Simulation summary

* non-crystalline InGaZnO4 with OH, rearranged, then with 6.9 chlorine per nm² replacing OH, recoil ejection of ZnCl from the surface, collective outward surface-normal recoil of 13.2 eV on ZnCl with its co-shared ligands, 3 Zn-O, 1 Zn-Cl and 2 Cl-Zn substrate bonds, Zn 1.70 Å below the highest atom, 1.16 nm² cell, 0 K, one trajectory: r2SCAN molecular dynamics (remark: a learned potential made the glass) rise in potential energy 10.25 fs into the simulation 0.99 eV, rise in potential energy 21.63 fs into the simulation 2.33 eV, rise in potential energy 33.74 fs into the simulation 2.91 eV, rise in potential energy 46.46 fs into the simulation 3.32 eV, rise in potential energy 59.17 fs into the simulation 4.41 eV, rise in potential energy 71.74 fs into the simulation 5.08 eV
* slab of Si(100)-(2×1) with each dimer atom capped by one H and 6.8 caps per nm² subsequently exchanged for I, recoil ejection of SiI from the surface, 27.43 eV center-of-mass recoil of SiI along the outward normal, with its Si atom 2.45 Å below the highest atom and 3 Si-Si bonds to the substrate, cell area 1.18 nm², T = 0 K, one trajectory: r2SCAN molecular dynamics rise in potential energy 9.01 fs into the simulation 0.88 eV, rise in potential energy 18.32 fs into the simulation 2.60 eV, rise in potential energy 27.76 fs into the simulation 4.09 eV, rise in potential energy 37.35 fs into the simulation 4.99 eV, rise in potential energy 47.11 fs into the simulation 5.77 eV, rise in potential energy 57.09 fs into the simulation 6.53 eV
* non-crystalline HfO2 carrying OH at 6.7 nm⁻², recoil ejection of O from the surface, single trajectory, O bonded to 3 Hf atoms of the slab and 3.17 Å lower than the highest atom, given 12.65 eV of kinetic energy along the outward normal, 1.19 nm² supercell, T = 0 K: r2SCAN molecular dynamics (remark: a learned potential made the glass) rise in potential energy 43.98 fs into the simulation 9.04 eV, rise in potential energy 52.97 fs into the simulation 9.12 eV, rise in potential energy 61.97 fs into the simulation 9.42 eV, rise in potential energy 72.47 fs into the simulation 9.67 eV, rise in potential energy 82.97 fs into the simulation 9.82 eV
* free-standing single-layer hexagonal BN, one impact of a neutral 5 eV H atom, normal incidence on a 0 K slab, aimed 0.1 Å off the highest B, the path missing an B at the top by 0.10 Å and an N at the top by 1.38 Å, z measured downward from the host's highest atom, negative above it: r2SCAN molecular dynamics (remark: one trajectory, not a mean) rise in potential energy 0.3 fs into the simulation -0.04 eV, rise in potential energy 2.3 fs into the simulation -0.01 eV, rise in potential energy 4.4 fs into the simulation 0.23 eV, rise in potential energy 7 fs into the simulation 4.08 eV, rise in potential energy 7.4 fs into the simulation 4.79 eV, rise in potential energy 10.5 fs into the simulation 0.51 eV